Calculated properties

| crystal | space group | case | theory | result |
|---|---|---|---|---|
| LaPdGa5 | P4/mmm | Ce substituting for La, 1 in 4 | HSE06 hybrid DFT | substitution energy E_sub -0.1 eV |
| rhombohedral KLi2As | R-3m | - | rev-vdW-DF2 | orientationally averaged effective hole mass (harmonic average) 0.302 mₑ |